First-principles data

## triclinic Ca3V2Si3O12 in P-1
r²SCAN+U results
rms displacement u_rms of Si along [100] at T = 298 K: 0.057 Å
u_rms(Si) along b at 298 K: 0.057 Å
square root of the c-axis mean-square displacement (MSD) of Si at 298 K: 0.057 Å
rms displacement u_rms of O along [100] at T = 298 K: 0.071 Å
u_rms(O) along b at 298 K: 0.071 Å
square root of the c-axis mean-square displacement (MSD) of O at 298 K: 0.071 Å

## monoclinic cobalt metavanadate
r²SCAN+U results
rms displacement u_rms of Co along [100] at T = 298 K: 0.094 Å
u_rms(Co) along b at 298 K: 0.085 Å
square root of the c-axis mean-square displacement (MSD) of Co at 298 K: 0.079 Å
rms displacement u_rms of V along [100] at T = 298 K: 0.078 Å
u_rms(V) along b at 298 K: 0.061 Å
square root of the c-axis mean-square displacement (MSD) of V at 298 K: 0.070 Å

## hexagonal PrNiIn in P-62m
DFT (r2SCAN) results
square root of the c-axis mean-square displacement (MSD) of Pr at 298 K: 0.096 Å
Pr RMS displacement ⊥ c at 298 K: 0.098 Å
square root of the c-axis mean-square displacement (MSD) of Ni at 298 K: 0.108 Å
Ni RMS displacement ⊥ c at 298 K: 0.112 Å
square root of the c-axis mean-square displacement (MSD) of In at 298 K: 0.103 Å
In RMS displacement ⊥ c at 298 K: 0.094 Å

## trigonal Sr2CaO3 in P-3m1
DFT (r2SCAN) results
square root of the c-axis mean-square displacement (MSD) of Sr at 298 K: 0.075 Å
Sr RMS displacement ⊥ c at 298 K: 0.073 Å
square root of the c-axis mean-square displacement (MSD) of Ca at 298 K: 0.074 Å
Ca RMS displacement ⊥ c at 298 K: 0.081 Å
square root of the c-axis mean-square displacement (MSD) of O at 298 K: 0.084 Å
O RMS displacement ⊥ c at 298 K: 0.084 Å

## CsGdTe4 in P4/nbm
r²SCAN+rVV10 results
square root of the c-axis mean-square displacement (MSD) of Cs at 298 K: 0.152 Å
Cs RMS displacement ⊥ c at 298 K: 0.172 Å
square root of the c-axis mean-square displacement (MSD) of Gd at 298 K: 0.148 Å
Gd RMS displacement ⊥ c at 298 K: 0.100 Å
square root of the c-axis mean-square displacement (MSD) of Te at 298 K: 0.151 Å
Te RMS displacement ⊥ c at 298 K: 0.113 Å

## monoclinic MnTeSe4 in C2/m
r²SCAN+rVV10 results
rms displacement u_rms of Mn along [100] at T = 298 K: 0.120 Å
u_rms(Mn) along b at 298 K: 0.093 Å
square root of the c-axis mean-square displacement (MSD) of Mn at 298 K: 0.094 Å
rms displacement u_rms of Te along [100] at T = 298 K: 0.134 Å
u_rms(Te) along b at 298 K: 0.088 Å
square root of the c-axis mean-square displacement (MSD) of Te at 298 K: 0.099 Å

## orthorhombic SrCaZnBi2 in Cmc21
r²SCAN+rVV10 results
rms displacement u_rms of Sr along [100] at T = 298 K: 0.113 Å
u_rms(Sr) along b at 298 K: 0.107 Å
square root of the c-axis mean-square displacement (MSD) of Sr at 298 K: 0.164 Å
rms displacement u_rms of Ca along [100] at T = 298 K: 0.105 Å
u_rms(Ca) along b at 298 K: 0.124 Å
square root of the c-axis mean-square displacement (MSD) of Ca at 298 K: 0.101 Å

## AgZnNiF6 in C2/c
r²SCAN+U results
rms displacement u_rms of Ni along [100] at T = 298 K: 0.084 Å
u_rms(Ni) along b at 298 K: 0.087 Å
square root of the c-axis mean-square displacement (MSD) of Ni at 298 K: 0.100 Å
rms displacement u_rms of F along [100] at T = 298 K: 0.111 Å
u_rms(F) along b at 298 K: 0.115 Å
square root of the c-axis mean-square displacement (MSD) of F at 298 K: 0.123 Å

## hexagonal CsCa(CO3)F in P-62m
DFT (r2SCAN) results
square root of the c-axis mean-square displacement (MSD) of Cs at 298 K: 0.102 Å
Cs RMS displacement ⊥ c at 298 K: 0.115 Å
square root of the c-axis mean-square displacement (MSD) of Ca at 298 K: 0.089 Å
Ca RMS displacement ⊥ c at 298 K: 0.090 Å
square root of the c-axis mean-square displacement (MSD) of C at 298 K: 0.104 Å
C RMS displacement ⊥ c at 298 K: 0.087 Å

## tetragonal Mg2GeS4 in I-42m
DFT (r2SCAN) results
square root of the c-axis mean-square displacement (MSD) of Mg at 298 K: 0.140 Å
Mg RMS displacement ⊥ c at 298 K: 0.114 Å
square root of the c-axis mean-square displacement (MSD) of Ge at 298 K: 0.103 Å
Ge RMS displacement ⊥ c at 298 K: 0.107 Å
square root of the c-axis mean-square displacement (MSD) of S at 298 K: 0.132 Å
S RMS displacement ⊥ c at 298 K: 0.114 Å

## orthorhombic Sr3In2P4 in Pnnm
r²SCAN+rVV10 results
rms displacement u_rms of P along [100] at T = 298 K: 0.106 Å
u_rms(P) along b at 298 K: 0.088 Å
square root of the c-axis mean-square displacement (MSD) of P at 298 K: 0.086 Å

## trigonal Cu2GaCrO4 in P-3m1
r²SCAN+U results
square root of the c-axis mean-square displacement (MSD) of O at 298 K: 0.063 Å
O RMS displacement ⊥ c at 298 K: 0.071 Å

## Ba2NiFe10Sn2O22 in P-3m1
r²SCAN+U results
square root of the c-axis mean-square displacement (MSD) of Ba at 298 K: 0.093 Å
Ba RMS displacement ⊥ c at 298 K: 0.087 Å
square root of the c-axis mean-square displacement (MSD) of Ni at 298 K: 0.062 Å
Ni RMS displacement ⊥ c at 298 K: 0.066 Å
square root of the c-axis mean-square displacement (MSD) of Fe at 298 K: 0.072 Å
Fe RMS displacement ⊥ c at 298 K: 0.063 Å

## monoclinic LaAgSnSe3 in P21/m
r²SCAN+rVV10 results
rms displacement u_rms of Ag along [100] at T = 298 K: 0.165 Å
u_rms(Ag) along b at 298 K: 0.143 Å
square root of the c-axis mean-square displacement (MSD) of Ag at 298 K: 0.123 Å
rms displacement u_rms of La along [100] at T = 298 K: 0.102 Å
u_rms(La) along b at 298 K: 0.083 Å
square root of the c-axis mean-square displacement (MSD) of La at 298 K: 0.102 Å

## orthorhombic BiSbS3 in Pnma
r²SCAN+rVV10 results
rms displacement u_rms of S along [100] at T = 298 K: 0.111 Å
u_rms(S) along b at 298 K: 0.110 Å
square root of the c-axis mean-square displacement (MSD) of S at 298 K: 0.110 Å

## triclinic sodium orthoplumbate in P-1
DFT (r2SCAN) results
rms displacement u_rms of O along [100] at T = 298 K: 0.115 Å
u_rms(O) along b at 298 K: 0.114 Å
square root of the c-axis mean-square displacement (MSD) of O at 298 K: 0.110 Å

## orthorhombic copper indium sulfide in Pna21
DFT (r2SCAN) results
rms displacement u_rms of S along [100] at T = 298 K: 0.102 Å
u_rms(S) along b at 298 K: 0.101 Å
square root of the c-axis mean-square displacement (MSD) of S at 298 K: 0.098 Å

## orthorhombic Hf3AlN in Cmcm
DFT (r2SCAN) results
rms displacement u_rms of N along [100] at T = 298 K: 0.062 Å
u_rms(N) along b at 298 K: 0.066 Å
square root of the c-axis mean-square displacement (MSD) of N at 298 K: 0.065 Å

## Sr3Y(BO3)3 in R-3
DFT (r2SCAN) results
square root of the c-axis mean-square displacement (MSD) of Sr at 298 K: 0.089 Å
Sr RMS displacement ⊥ c at 298 K: 0.095 Å
square root of the c-axis mean-square displacement (MSD) of Y at 298 K: 0.074 Å
Y RMS displacement ⊥ c at 298 K: 0.076 Å
square root of the c-axis mean-square displacement (MSD) of B at 298 K: 0.082 Å
B RMS displacement ⊥ c at 298 K: 0.083 Å

## orthorhombic lithium permanganate in Cmcm
DFT (r2SCAN) results
rms displacement u_rms of O along [100] at T = 298 K: 0.120 Å
u_rms(O) along b at 298 K: 0.128 Å
square root of the c-axis mean-square displacement (MSD) of O at 298 K: 0.134 Å

## rhombohedral manganese sulfite in R-3
r²SCAN+U results
square root of the c-axis mean-square displacement (MSD) of Mn at 298 K: 0.093 Å
Mn RMS displacement ⊥ c at 298 K: 0.098 Å
square root of the c-axis mean-square displacement (MSD) of S at 298 K: 0.089 Å
S RMS displacement ⊥ c at 298 K: 0.086 Å
square root of the c-axis mean-square displacement (MSD) of O at 298 K: 0.106 Å
O RMS displacement ⊥ c at 298 K: 0.107 Å

## rhombohedral Sr6YGa(BO3)6 in R-3
DFT (r2SCAN) results
square root of the c-axis mean-square displacement (MSD) of B at 298 K: 0.073 Å
B RMS displacement ⊥ c at 298 K: 0.078 Å
square root of the c-axis mean-square displacement (MSD) of O at 298 K: 0.084 Å
O RMS displacement ⊥ c at 298 K: 0.094 Å

## orthorhombic Mg6Ge2Si in Immm
DFT (r2SCAN) results
rms displacement u_rms of Mg along [100] at T = 298 K: 0.100 Å
u_rms(Mg) along b at 298 K: 0.099 Å
square root of the c-axis mean-square displacement (MSD) of Mg at 298 K: 0.098 Å
rms displacement u_rms of Ge along [100] at T = 298 K: 0.085 Å
u_rms(Ge) along b at 298 K: 0.083 Å
square root of the c-axis mean-square displacement (MSD) of Ge at 298 K: 0.082 Å

## orthorhombic LiP5 in Pna21
DFT (r2SCAN) results
rms displacement u_rms of Li along [100] at T = 298 K: 0.154 Å
u_rms(Li) along b at 298 K: 0.337 Å
square root of the c-axis mean-square displacement (MSD) of Li at 298 K: 0.239 Å
rms displacement u_rms of P along [100] at T = 298 K: 0.098 Å
u_rms(P) along b at 298 K: 0.109 Å
square root of the c-axis mean-square displacement (MSD) of P at 298 K: 0.104 Å

## triclinic Li2PaWO6 in P-1
DFT (r2SCAN) results
rms displacement u_rms of Li along [100] at T = 298 K: 0.107 Å
u_rms(Li) along b at 298 K: 0.110 Å
square root of the c-axis mean-square displacement (MSD) of Li at 298 K: 0.134 Å
rms displacement u_rms of Pa along [100] at T = 298 K: 0.067 Å
u_rms(Pa) along b at 298 K: 0.066 Å
square root of the c-axis mean-square displacement (MSD) of Pa at 298 K: 0.060 Å

## rhombohedral KAl(CO3)2 in R-3
DFT (r2SCAN) results
square root of the c-axis mean-square displacement (MSD) of K at 298 K: 0.104 Å
K RMS displacement ⊥ c at 298 K: 0.120 Å
square root of the c-axis mean-square displacement (MSD) of Al at 298 K: 0.098 Å
Al RMS displacement ⊥ c at 298 K: 0.066 Å
square root of the c-axis mean-square displacement (MSD) of C at 298 K: 0.093 Å
C RMS displacement ⊥ c at 298 K: 0.070 Å

## K2MoO2(P2O7) in C2/c
DFT (r2SCAN) results
rms displacement u_rms of K along [100] at T = 298 K: 0.142 Å
u_rms(K) along b at 298 K: 0.161 Å
square root of the c-axis mean-square displacement (MSD) of K at 298 K: 0.147 Å
rms displacement u_rms of Mo along [100] at T = 298 K: 0.098 Å
u_rms(Mo) along b at 298 K: 0.117 Å
square root of the c-axis mean-square displacement (MSD) of Mo at 298 K: 0.094 Å

## hexagonal Mo5Ge3C in P63/mcm
DFT (r2SCAN) results
square root of the c-axis mean-square displacement (MSD) of Mo at 298 K: 0.064 Å
Mo RMS displacement ⊥ c at 298 K: 0.060 Å
square root of the c-axis mean-square displacement (MSD) of Ge at 298 K: 0.077 Å
Ge RMS displacement ⊥ c at 298 K: 0.058 Å
square root of the c-axis mean-square displacement (MSD) of C at 298 K: 0.062 Å
C RMS displacement ⊥ c at 298 K: 0.071 Å

## triclinic YZr5O12 in P1
DFT (r2SCAN) results
rms displacement u_rms of Y along [100] at T = 298 K: 0.066 Å
u_rms(Y) along b at 298 K: 0.063 Å
square root of the c-axis mean-square displacement (MSD) of Y at 298 K: 0.067 Å
rms displacement u_rms of Zr along [100] at T = 298 K: 0.061 Å
u_rms(Zr) along b at 298 K: 0.061 Å
square root of the c-axis mean-square displacement (MSD) of Zr at 298 K: 0.062 Å

## orthorhombic Sr2FeGaO5 in Cmc21
r²SCAN+U results
rms displacement u_rms of Sr along [100] at T = 298 K: 0.069 Å
u_rms(Sr) along b at 298 K: 0.086 Å
square root of the c-axis mean-square displacement (MSD) of Sr at 298 K: 0.089 Å
rms displacement u_rms of Fe along [100] at T = 298 K: 0.075 Å
u_rms(Fe) along b at 298 K: 0.077 Å
square root of the c-axis mean-square displacement (MSD) of Fe at 298 K: 0.083 Å

## tetragonal CuMgZn2Se4 in I-42m
DFT (r2SCAN) results
square root of the c-axis mean-square displacement (MSD) of Se at 298 K: 0.109 Å
Se RMS displacement ⊥ c at 298 K: 0.111 Å

## monoclinic K4P2O6·4H2O in Cc
DFT (r2SCAN) results
rms displacement u_rms of K along [100] at T = 298 K: 0.156 Å
u_rms(K) along b at 298 K: 0.144 Å
square root of the c-axis mean-square displacement (MSD) of K at 298 K: 0.155 Å
rms displacement u_rms of H along [100] at T = 298 K: 0.183 Å
u_rms(H) along b at 298 K: 0.185 Å
square root of the c-axis mean-square displacement (MSD) of H at 298 K: 0.185 Å